First-principles data

ordered In₀.₅Ga₀.₂₅Al₀.₂₅P (space group Cm), (100)-plane biaxial strain: -1.2% by M06 -> computed minimum direct energy gap 2.303 eV
Hf₂CN₄ (space group P3̄m1) by HISS -> computed minimum direct energy gap 4.443 eV
silicon carbide (space group Imm2), (001)-plane biaxial strain: +1.5% by SCAN0 -> computed minimum direct energy gap 3.355 eV; vs lab value: unstrained SiC (cubic, F-43m): smallest direct gap 6.0 eV (300 K)
calcium cadmium aluminum selenide CaCd₂Al₂Se₆ (space group P1), at the lattice parameters of CaMg₂Al₂Se₆ by DD-r2SCANH -> computed minimum direct energy gap 3.352 eV